DFT results

[DFT (PBEsol)] (110)-oriented cubic barium copper indium hydride BaCuInH6 surface (F-43m), 10.8 Å film: surface energy = 0.7 J m⁻²
[SevenNet-l3i5 (machine-learned potential)] (101)-oriented CuAu-type BiNa surface, 8.5 Å film: surface energy = 0.3 J m⁻²
[PET-MAD-S 1.6 (machine-learned potential)] (11-20)-oriented rhombohedral ordered Sc0.5Al0.5N surface (R-3m), 7.6 Å film: surface energy = 3.1 J m⁻²
[DFT (PBE)] orthorhombic SnS (tin(II) sulfide) (Pnma), (110) surface plane, 9.4 Å film (remark: doubtful: it includes the strain energy of another functional's geometry): surface energy = 0.3 J m⁻²
[DFT (PBEsol)] (11-20)-oriented trigonal Ga3PAsSb surface (P3m1), 4.1 Å film: surface energy = 0.5 J m⁻²
[DFT (PBEsol)] (010)-oriented orthorhombic Pb2SnSiCGe3 surface (Amm2), 8.3 Å film: surface energy = 0.8 J m⁻²
[DFT (LDA)] InGaAsP (P3m1), (11-20) surface, 6.2 Å film (remark: doubtful: it includes the strain energy of another functional's geometry): surface energy = 0.7 J m⁻²
[DFT (PBE)] Cu3Al4 (C2/m), (100) surface, 4.4 Å film: surface energy = 1.0 J m⁻²